Calculations on the N-Sb pair (N_{i}–Sb_{Si}) in diamond cubic Si (charge +1, Cs symmetry, local vibrational mode: the highest of 2) with PBEsol at r²SCAN's lattice yield an ω_harm (64-site cell, 1 k-point) of 906 cm^-1.